1. P2TeS8 in C2/m: r²SCAN+rVV10 shifted to the HSE06 gap refractive index at 589 nm (along b) 2.46, refractive index at 589 nm (at 30° from a) 3.28, refractive index at 589 nm (at 48° from c) 5.04